Calculated properties

TaW2SnS8 (P3m1)
functional: rev-vdW-DF2
mean density of states in a window of roughly ±0.4 eV centred on E_F: 0.232 states/eV per atom

NbPt4Se8Te2 (P3m1), +2.4% biaxial strain in the (0001) plane, other dimensions held
functional: LDA
mean density of states in a window of roughly ±0.4 eV centred on E_F: 0.377 states/eV per atom